First-principles data

At the r²SCAN+rVV10 level, YScSe3 (C2/m) shows a nearest neighbours (Sc–Se) of 2.70 Å and a nearest neighbours (Y–Se) of 2.82 Å.

At the r²SCAN+U level, In2NpBr4Cl2 (#12) shows a nearest neighbours (Np–Cl) of 2.58 Å, a nearest neighbours (Np–Br) of 2.79 Å and a nearest neighbours (In–Cl) of 3.17 Å.

At the r²SCAN+rVV10 level, Rb2PbHgI6 (P1) shows a nearest neighbours (Hg–I) of 2.78 Å, a nearest neighbours (Pb–I) of 2.97 Å and a nearest neighbours (Rb–I) of 3.57 Å.

At the r²SCAN+rVV10 level, C8H16I4O4U (#14) shows a nearest neighbours (H–C) of 1.09 Å, a nearest neighbours (C–O) of 1.42 Å, a nearest neighbours (U–O) of 2.36 Å and a nearest neighbours (U–I) of 2.98 Å.

According to DFT-r2SCAN, TiRhAs (F-43m) has a nearest neighbours (Rh–As) of 2.54 Å and a nearest neighbours (Ti–Rh) of 2.54 Å.

At the DFT-r2SCAN level, La2ScRh4Si3 (#115) shows a nearest neighbours (Rh–Si) of 2.43 Å, a nearest neighbours (Sc–Rh) of 2.61 Å and a nearest neighbours (La–Rh) of 3.16 Å.

According to DFT-r2SCAN, SrTaIr2Al (#119) has a nearest neighbours (Ir–Al) of 2.57 Å, a nearest neighbours (Ta–Ir) of 2.57 Å and a nearest neighbours (Sr–Ir) of 3.28 Å.

According to r²SCAN+rVV10, Ag2PuBr6 (#14) has a nearest neighbours (Ag–Br) of 2.74 Å and a nearest neighbours (Pu–Br) of 2.75 Å.

According to r²SCAN+rVV10, RbAuUSe2S (C2/m) has a nearest neighbours (Au–S) of 2.45 Å, a nearest neighbours (Au–Se) of 2.53 Å, a nearest neighbours (U–S) of 2.75 Å, a nearest neighbours (U–Se) of 2.85 Å and a nearest neighbours (Rb–Se) of 3.40 Å.

According to DFT-r2SCAN, MoPt6In (#123) has a nearest neighbours (Mo–Pt) of 2.75 Å, a nearest neighbours (Pt–Pt) of 2.75 Å and a nearest neighbours (Pt–In) of 2.81 Å.

At the r²SCAN+rVV10 level, Na3GaBr4 (#65) shows a nearest neighbours (Na–Br) of 2.93 Å and a nearest neighbours (Ga–Br) of 3.07 Å.

At the DFT-r2SCAN level, Rb2NaHgF6 (#139) shows a nearest neighbours (Hg–F) of 2.09 Å, a nearest neighbours (Na–F) of 2.21 Å and a nearest neighbours (Rb–F) of 3.05 Å.